First-principles data

InZnScLu (space group I4/mmm) (+1.5% biaxial strain in the (110) plane) was studied in PET-MAD-S 1.6 (machine-learned potential), where its strain energy equals 2.643 meV/atom and its direction-averaged in-plane stress σ_ip (positive for tension) equals 1.320 GPa.
Mo3TiS2Se6 (space group P3m1) (-1.5% biaxial strain in the (0001) plane) was studied in GFN1-xTB (tight binding) (remark: doubtful: it relaxed to a cell whose proportions differ from the given one's by over 8%), where its strain energy equals 4.126 meV/atom and its direction-averaged in-plane stress σ_ip (positive for tension) equals -2.389 GPa.
Within SevenNet-l3i5 (machine-learned potential), Cu2CaSiS4 (space group I-42m) (+1.6% uniaxial strain along [100]) is found to have a strain energy of 0.589 meV/atom and an applied uniaxial stress (σ > 0 for tension) of 0.612 GPa.
Al2InNP2 (space group I-4m2) (-4.5% uniaxial strain along [001], other dimensions held) was studied in GGA-PBEsol, where its strain energy equals 12.49 meV/atom and its applied uniaxial stress (σ > 0 for tension) equals -4.981 GPa.
Within MACE-MPA-0 (machine-learned potential), AgCNS (space group Pnnm) (-1.5% biaxial strain in the (001) plane) is found to have a strain energy of 0.993 meV/atom and a direction-averaged in-plane stress σ_ip (positive for tension) of -0.491 GPa.
Al2MgSe4 (space group I-42m) (+3% biaxial strain in the (001) plane) was studied in PET-OMAD-S (machine-learned potential), where its strain energy equals 10.17 meV/atom and its direction-averaged in-plane stress σ_ip (positive for tension) equals 2.127 GPa.
Within r²SCAN+rVV10, Zn4MgSe3Te2 (space group R3m) (-1% biaxial strain in the (0001) plane) is found to have a strain energy of 1.756 meV/atom and a direction-averaged in-plane stress σ_ip (positive for tension) of -1.123 GPa.
Within r²SCAN, spinel CdAl2O4 (space group Fd-3m) (+1.5% shear strain between [110] and [001]) is found to have a strain energy of 0.778 meV/atom and a shear stress σ_s of 1.585 GPa.
MoTiGeC3 (space group P3m1) (+1.6% biaxial strain in the (0001) plane, other dimensions held) was studied in HSE, where its strain energy equals 10.02 meV/atom and its direction-averaged in-plane stress σ_ip (positive for tension) equals 7.767 GPa.
GeSi2 (space group I4_1/amd) (-2% uniaxial strain along [100]) was studied in GFN1-xTB (tight binding), where its strain energy equals 3.289 meV/atom and its applied uniaxial stress (σ > 0 for tension) equals -2.327 GPa.
CdMgGe2P3As (space group P1) (+1.5% uniaxial strain along [010]) was studied in GGA-PBEsol, where its strain energy equals 1.014 meV/atom and its applied uniaxial stress (σ > 0 for tension) equals 0.972 GPa.
Within PET-OMat-S (machine-learned potential), Pb2SeTe (space group P4/nmm) (+0.8% biaxial strain in the (001) plane) is found to have a strain energy of 1.398 meV/atom and a direction-averaged in-plane stress σ_ip (positive for tension) of 0.831 GPa.
GaBP2 (space group R3m) (-1.5% uniaxial strain along [1-100]) was studied in r²SCAN+D3(BJ), where its strain energy equals 2.298 meV/atom and its applied uniaxial stress (σ > 0 for tension) equals -3.179 GPa.
Within GGA-PBEsol, MoZnN2 (space group P6_3/mmc) (+1.5% biaxial strain in the (10-10) plane, other dimensions held) is found to have a strain energy of 8.272 meV/atom and a direction-averaged in-plane stress σ_ip (positive for tension) of 8.778 GPa.
Ba4As2HBr (space group R-3m) (+3% biaxial strain in the (0001) plane, other dimensions held) was studied in SevenNet-0 (machine-learned potential) (remark: doubtful: it relaxed to a cell whose proportions differ from the given one's by over 8%), where its strain energy equals 13.71 meV/atom and its direction-averaged in-plane stress σ_ip (positive for tension) equals 2.076 GPa.
BaSrPb4Te6 (space group C2/m) (-3.6% uniaxial strain along [010]) was studied in rev-vdW-DF2, where its strain energy equals 6.156 meV/atom and its applied uniaxial stress (σ > 0 for tension) equals -1.435 GPa.
Within r²SCAN+D3(BJ), silicon carbide (SiC) (space group Cmmm) (+1.6% biaxial strain in the (001) plane) is found to have a strain energy of 6.473 meV/atom and a direction-averaged in-plane stress σ_ip (positive for tension) of 4.478 GPa.
Within GGA-PBEsol, cubic sodium antimonide (+2.25% biaxial strain in the (001) plane, other dimensions held) is found to have a strain energy of 3.622 meV/atom and a direction-averaged in-plane stress σ_ip (positive for tension) of 0.955 GPa.
Within SevenNet-0 (machine-learned potential), MnCo4Fe (space group P6/mmm) (+1.2% uniaxial strain along [0001]) is found to have a strain energy of 1.286 meV/atom and an applied uniaxial stress (σ > 0 for tension) of 3.132 GPa.
Within EAM (force field), B19 PtTi (space group Pmma) (+1% biaxial strain in the (001) plane) is found to have a strain energy of 1.994 meV/atom and a direction-averaged in-plane stress σ_ip (positive for tension) of 1.950 GPa.
Within GGA-PBEsol, Cs3Au2I (space group Immm) (-1% uniaxial strain along [001]) is found to have a strain energy of 0.111 meV/atom and an applied uniaxial stress (σ > 0 for tension) of -0.072 GPa.
Within PET-OMat-S+D3(BJ) (machine-learned potential), Al3ScN4 (space group Pm) (+2% biaxial strain in the (100) plane) is found to have a strain energy of 8.470 meV/atom and a direction-averaged in-plane stress σ_ip (positive for tension) of 5.802 GPa.
SnGe2N4 (space group Imma) (+1.5% biaxial strain in the (010) plane, other dimensions held) was studied in PET-OMat-S (machine-learned potential), where its strain energy equals 7.413 meV/atom and its direction-averaged in-plane stress σ_ip (positive for tension) equals 6.739 GPa.
WInAlO6 (space group P312) (-2% biaxial strain in the (10-10) plane) was studied in PET-OMat-S (machine-learned potential), where its strain energy equals 10.70 meV/atom and its direction-averaged in-plane stress σ_ip (positive for tension) equals -8.026 GPa.
InAlPSb (space group Pmm2) (-3% biaxial strain in the (001) plane, other dimensions held) was studied in SevenNet-l3i5+D3(BJ) (machine-learned potential), where its strain energy equals 21.20 meV/atom and its direction-averaged in-plane stress σ_ip (positive for tension) equals -4.394 GPa.
In6NP4As (space group R3) (-1% biaxial strain in the (0001) plane) was studied in GFN1-xTB (tight binding), where its strain energy equals 1.794 meV/atom and its direction-averaged in-plane stress σ_ip (positive for tension) equals -1.160 GPa.
rhombohedral arsenic tritelluride (-1.6% biaxial strain in the (0001) plane) was studied in LDA, where its strain energy equals 4.004 meV/atom and its direction-averaged in-plane stress σ_ip (positive for tension) equals -1.524 GPa.
Na4H2O2BrCl (space group Pm) (-3% uniaxial strain along [010], other dimensions held) was studied in GGA-PBEsol, where its strain energy equals 3.193 meV/atom and its applied uniaxial stress (σ > 0 for tension) equals -2.232 GPa.
Within PET-OMAD-S+D3(BJ) (machine-learned potential), In3Ru (space group P4_2/mnm) (-1% biaxial strain in the (110) plane) is found to have a strain energy of 2.567 meV/atom and a direction-averaged in-plane stress σ_ip (positive for tension) of -1.953 GPa.
HfZrS4 (space group C2/m) (-1.5% uniaxial strain along [010]) was studied in rev-vdW-DF2, where its strain energy equals 2.175 meV/atom and its applied uniaxial stress (σ > 0 for tension) equals -1.994 GPa.
AlSiCN (space group P3m1) (+2.4% biaxial strain in the (0001) plane) was studied in CHGNet 0.3.0+D3(BJ) (machine-learned potential), where its strain energy equals 12.79 meV/atom and its direction-averaged in-plane stress σ_ip (positive for tension) equals 7.586 GPa.
HgMg3Te4 (space group P-43m) (+3% uniaxial strain along [001]) was studied in r²SCAN, where its strain energy equals 2.292 meV/atom and its applied uniaxial stress (σ > 0 for tension) equals 0.749 GPa.